First-principles data

According to HSE06, Y2InAl [Amm2] has a density of electronic states g(E) within roughly 0.2 eV on either side of the Fermi level of 0.685 states/eV per atom.